CrPS4 (C2/m); r2SCAN+rVV10; minimum P–S interatomic distance: 2.02 Å; minimum Cr–S interatomic distance: 2.39 Å
NbIrGa (P-62m, no. 189); r²SCAN; minimum Ir–Ga interatomic distance: 2.63 Å; minimum Nb–Ir interatomic distance: 2.73 Å
SrCuN (P42/mmc); r²SCAN; minimum Cu–N interatomic distance: 1.87 Å; minimum Sr–N interatomic distance: 2.64 Å
RbAuF2 (P63/mmc); r²SCAN; minimum Au–F interatomic distance: 1.98 Å; minimum Rb–F interatomic distance: 2.78 Å
CeHO (P4/nmm, no. 129); r²SCAN; minimum Ce–O interatomic distance: 2.37 Å; minimum Ce–H interatomic distance: 2.46 Å
cubic ye'elimite (tetracalcium trialuminate sulfate); r²SCAN; minimum S–O interatomic distance: 1.48 Å; minimum Al–O interatomic distance: 1.74 Å; minimum Ca–O interatomic distance: 2.32 Å
TlCuHfSe3 (Cmcm, no. 63); r²SCAN; minimum Cu–Se interatomic distance: 2.40 Å; minimum Hf–Se interatomic distance: 2.70 Å; minimum Tl–Se interatomic distance: 3.32 Å
La2AgSn (Fm-3m, no. 225); r²SCAN; minimum La–Ag interatomic distance: 3.38 Å; minimum La–Sn interatomic distance: 3.38 Å
LiBi3O4Cl2 (Amm2, no. 38); r²SCAN; minimum Li–O interatomic distance: 2.05 Å; minimum Bi–O interatomic distance: 2.23 Å; minimum Bi–Cl interatomic distance: 3.23 Å
Ba6Ti2Nb10Si8O51 (P1, no. 1); r²SCAN; minimum Si–O interatomic distance: 1.61 Å; minimum Ti–O interatomic distance: 1.73 Å; minimum Nb–O interatomic distance: 1.80 Å; minimum Ba–O interatomic distance: 2.82 Å
K2Pt(CN)4I2 (P21/c, no. 14); r²SCAN; minimum C–N interatomic distance: 1.16 Å; minimum Pt–C interatomic distance: 2.00 Å; minimum Pt–I interatomic distance: 2.71 Å; minimum K–N interatomic distance: 2.87 Å
Rb5SbS4Br2 (Amm2, no. 38); r2SCAN+rVV10; minimum Sb–S interatomic distance: 2.34 Å; minimum Rb–S interatomic distance: 3.24 Å; minimum Rb–Br interatomic distance: 3.35 Å
ordered Sr0.5Ca0.5PdIn2 (Amm2, no. 38); r²SCAN; minimum Pd–In interatomic distance: 2.76 Å; minimum Ca–Pd interatomic distance: 2.98 Å; minimum Sr–Pd interatomic distance: 2.99 Å
Ba2MgPuO6 (Fm-3m); r2SCAN+U; minimum Pu–O interatomic distance: 2.06 Å; minimum Mg–O interatomic distance: 2.11 Å; minimum Ba–O interatomic distance: 2.95 Å
NaTlSr2Cl6 (R3, no. 146); r2SCAN+rVV10; minimum Na–Cl interatomic distance: 2.82 Å; minimum Sr–Cl interatomic distance: 2.84 Å; minimum Tl–Cl interatomic distance: 3.08 Å
BaNi3P3 (Pm-3n, no. 223); r²SCAN; minimum Ni–P interatomic distance: 2.21 Å; minimum Ba–Ni interatomic distance: 3.49 Å